Li8HfO6 (R-3, No. 148), +1.2% biaxial strain in the (11-20) plane | PBE0@PBE | calculated band gap 7.99 eV